AM05 run on MgLu2TiO6 [P21/c], neutral Ti vacancy, 40-atom cell, from the pure elements (remark: doubtful: it includes the strain energy of another functional's geometry) finished: E_form = 15.5 eV